First-principles data

compound & symmetry & functional & result \\
\hline
Cu3CaSe3 & R-3, rhombohedral & r2SCAN & Ca 3d contribution to N(E_F) in states per eV per Ca atom 0.14; Cu 3d contribution to N(E_F) in states per eV per Cu atom 0.57; Se 4p contribution to N(E_F) in states per eV per Se atom 0.68 \\
Bi6AgPt & R-3, rhombohedral & r²SCAN+rVV10 & stiffness coefficient c15 -2.9 GPa \\
PtCoPbO6 & P-31c, trigonal & r²SCAN+U & total magnetic moment per atom 0.11 μB/atom \\
NiK3O2 & P42/mnm, tetragonal & r2SCAN & mean combined spin moment of each Ni atom and the polarization it induces 1 μB \\
Mg4Ag2Zn & R-3m & r2SCAN & shortest Mg–Ag bond length 2.77 Å; shortest Mg–Zn bond length 2.86 Å \\
In9Pd13 & C2/m, monoclinic & r2SCAN & enthalpy of formation -0.59 eV per atom \\
Cs2NaUOF5 & I4mm & r²SCAN+U shifted to the HSE06 gap & lowest photon energy with direct absorption coefficient α_dir ≥ 1 μm⁻¹ 3.69 eV; theoretical absorption onset relative to the band gap 0.05 eV; lowest photon energy with direct absorption coefficient α_dir ≥ 10 μm⁻¹ 5.74 eV; α_dir(589 nm) 0.00 per μm; ideal solar cell efficiency for a 0.5 μm thick absorber with direct absorption only 0.2 % \\
La6In2Ge & P-62m & r2SCAN & theoretical band gap 0.00 eV \\
AlGaPd2Sr & P4/nmm, tetragonal & r2SCAN & volume per atom 19.9 Å3/atom \\
Rb2KVF6 & P-1 & r²SCAN+U & energy separation to the next valence band of the same spin 0.00 eV \\
Rb2CsHTe & P4/mmm, tetragonal & r²SCAN with spin–orbit coupling & spin-orbit splitting energy Δ_0 of the valence band 0.68 eV; energy separation of the spin-split valence bands 0.00 meV; valence-band spin-splitting coefficient α 0.00 eV Å; conduction-electron spin splitting 0.00 meV; spin-splitting parameter α of the conduction band 0.00 eV Å \\
Rh2Ni3 & R-3m, rhombohedral & r2SCAN & ε″ (interband, 3 eV) 12; ε″ (interband, 5 eV) 4.9 \\